First-principles data

With DFT (PBEsol), we obtain for Ba2PrSbO6 in R-3 a largest spin moment on one atom of 1.772 μB.

Calculations on Pb substituting for Ga (site 2 of 3) in Ba2Pt3PdGa4 in C222 (1 in 12) with DFT (PBEsol) yield a substitution energy of 0.8 eV.

Calculations on the (010) surface plane of CaLaNiCu in Amm2 (3.9 Å film) with DFT (r2SCAN) yield a surface energy of 0.9 J/m².

Calculations on the (11-20) surface plane of rhombohedral BaCeO3 in R-3c (9.4 Å film) with DFT (r2SCAN) yield an ionization potential of 5.2 eV.

With PET-OMAD-S (machine-learned potential), we obtain for Mg2La8Ag4ZnCu in P2/m an elastic Debye temperature of 124.3 K.

Calculations on a neutral vacancy on the Co sublattice (site 1 of 4) in TaNb2MoCo8 in Cm (36-atom cell, from the pure elements) with SevenNet-l3i5 (machine-learned potential) yield a defect formation energy of 1.3 eV.

Calculations on Zr7TaHg8 in I4/mmm (middle pair) with hybrid DFT (HSE06) yield a density of states within about 0.4 eV of the Fermi level of 0.710 states/eV per atom.

Calculations on Ca2VO4 in Pbam with DFT (PBEsol) yield a volume of 12 Å³ per atom.

With DFT (r2SCAN), we obtain for a neutral S vacancy in Zn3SSeTe in Imm2 (30-atom cell, from the pure elements) (remark: doubtful: it includes the strain energy of another functional's geometry) a defect formation energy of 3.9 eV.

With hybrid DFT (HSE06), we obtain for Zn at the Ga position (next to 4 Sb) in Ga6AsSb5 in C2 (1 in 24) a calculated widest gap near the Fermi level of 0.774 eV and a calculated gap between filled and empty levels of 0.000 eV.

Calculations on Cl at the S position (site 1 of 2) in Cu2CdSiS3Se in Cm (1 in 12) with DFT (r2SCAN) yield a lattice constant a of 7.837 Å, a lattice constant b of 8.075 Å, a lattice constant c of 6.442 Å, a mean distance from the doped site to its 4 nearest neighbours of 2.858 Å and a change in volume per atom of 2.687 %.

With hybrid DFT (HSE06), we obtain for the (010) surface plane of In4GaP4As in Imm2 (6.2 Å film) a calculated smallest direct gap of 1.398 eV.